DFT results

Al₄CoSc (Pmma, orthorhombic) by DFT-r2SCAN → Im ε_inter at ħω = 3 eV 20, Im ε_inter at ħω = 5 eV 9.4
SnCuMg (P-62m, hexagonal) by DFT-r2SCAN → Im ε_inter at ħω = 0.5 eV 70, Im ε_inter at ħω = 0.75 eV 82, Im ε_inter at ħω = 1 eV 38, Im ε_inter at ħω = 1.25 eV 27, Im ε_inter at ħω = 1.5 eV 25, Im ε_inter at ħω = 2 eV 21
In₄CuPd (I422, tetragonal) by DFT-r2SCAN → Im ε_inter at ħω = 3 eV 12, Im ε_inter at ħω = 5 eV 4.3
antiperovskite TlSm₃C by DFT-r2SCAN → Im ε_inter at ħω = 3 eV 13, Im ε_inter at ħω = 5 eV 6.9